rhombohedral Sc3Zr5N8 in No. 166, S_i
functional: r²SCAN
remark: with one N atom pushed out of its site
ΔV on adding one S atom: 23.7 Å^3

orthorhombic Li5Sr2Pd5 in No. 47, S_i
functional: r²SCAN
remark: with one Pd atom pushed out of its site
ΔV on adding one S atom: 10.6 Å^3